Computed values

r2SCAN gives BaAgSF (space group P4/nmm) a hole mass (in the ab plane) of 0.80 m_e.